Computed values

formula; system; functional; remark; result
gaseous FeCpEt(CO); name: carbonyl(cyclopentadienyl)(ethyl)iron; G0W0@ωB97X-D3(BJ)//ωB97X-D3(BJ); "not checked against measurements; a ground state's spin is unsure"; "binding energy of occupied level 19, counted from the highest, with levels of like energy grouped 18.3 eV; binding energy of occupied level 20, counted from the highest, with levels of like energy grouped 19.8 eV; binding energy of occupied level 21, counted from the highest, with levels of like energy grouped 22.7 eV; binding energy of occupied level 22, counted from the highest, with levels of like energy grouped 24.2 eV; binding energy of occupied level 23, counted from the highest, with levels of like energy grouped 27.2 eV; binding energy of occupied level 24, counted from the highest, with levels of like energy grouped 33.9 eV"
gaseous SiF3(OPh); name: trifluoro(phenoxy)silane; G0W0@ωB97X-D3(BJ)//ωB97X-D3(BJ); -; binding energy of occupied level 19, counted from the highest, with levels of like energy grouped 19.9 eV
gaseous TaCl4(NMe2); name: tetrachloro(dimethylamido)tantalum; G0W0@ωB97X-D3(BJ)//ωB97X-D3(BJ); not checked against measurements; binding energy of occupied level 19, counted from the highest, with levels of like energy grouped 28.7 eV
gaseous W(C2Me2)(CO)4; name: (2-butyne)tetracarbonyltungsten; G0W0@ωB97X-D3(BJ)//ωB97X-D3(BJ); not checked against measurements; "binding energy of occupied level 19, counted from the highest, with levels of like energy grouped 19.1 eV; binding energy of occupied level 20, counted from the highest, with levels of like energy grouped 22.0 eV; binding energy of occupied level 21, counted from the highest, with levels of like energy grouped 23.8 eV; binding energy of occupied level 22, counted from the highest, with levels of like energy grouped 25.2 eV; binding energy of occupied level 23, counted from the highest, with levels of like energy grouped 33.9 eV; binding energy of occupied level 24, counted from the highest, with levels of like energy grouped 34.7 eV"
gaseous Co(MeCp)(CO); name: carbonyl(methylcyclopentadienyl)cobalt; G0W0@ωB97X-D3(BJ)//ωB97X-D3(BJ); not checked against measurements; "binding energy of occupied level 19, counted from the highest, with levels of like energy grouped 14.5 eV; binding energy of occupied level 20, counted from the highest, with levels of like energy grouped 15.6 eV; binding energy of occupied level 21, counted from the highest, with levels of like energy grouped 15.6 eV; binding energy of occupied level 22, counted from the highest, with levels of like energy grouped 16.7 eV; binding energy of occupied level 23, counted from the highest, with levels of like energy grouped 17.5 eV; binding energy of occupied level 24, counted from the highest, with levels of like energy grouped 17.9 eV"
gaseous FeCl2(CO)3; name: tricarbonyldichloroiron; G0W0@ωB97X-D3(BJ)//ωB97X-D3(BJ); "not checked against measurements; a ground state's spin is unsure"; "binding energy of occupied level 19, counted from the highest, with levels of like energy grouped 17.6 eV; binding energy of occupied level 20, counted from the highest, with levels of like energy grouped 18.1 eV; binding energy of occupied level 21, counted from the highest, with levels of like energy grouped 20.4 eV; binding energy of occupied level 22, counted from the highest, with levels of like energy grouped 20.9 eV; binding energy of occupied level 23, counted from the highest, with levels of like energy grouped 23.7 eV; binding energy of occupied level 24, counted from the highest, with levels of like energy grouped 36.8 eV"